First-principles data

A surface Ta atom (bonded to H and 3 N, and to O of the adsorbate; level with the adsorbate-free surface's top heavy atom; one of 2 alike) beside reacted EtOH (split into C2H5O (on Ta) and H (on Ta)) on bare θ-TaN(0001), ending in Ta (coverage 1.12 per nm²) was studied in r2SCAN+rVV10 (remark: the surface is metastable, as it has a lower form; other products may be lower), where its tantalum–hydrogen bond length equals 2.06 Å, its min. Ta-N bond distance equals 2.23 Å, its longest Ta–N bond length equals 2.25 Å and its interatomic distance of the Ta-O bond (substrate to adsorbate) equals 2.26 Å.